First-principles data

Within r2SCAN, interstitial hydrogen close to the interface of o-HfO$_2$(100) with amorphous SiO$_2$ (host a-SiO$_2$, depth from interface 1: 6.4 Å, bonded neighbors: 1 O at q = +1, 1 Si at q = -1) (remark: one site in one model; shallow levels aren't counted; its depth differs with its charge) is found to have a thermodynamically stable charge state at E$_F$ = E$_{VBM}$ of orthorhombic HfO$_2$ of 1 e and a most stable charge state for E$_F$ at the conduction band minimum of orthorhombic HfO$_2$ of -1 e.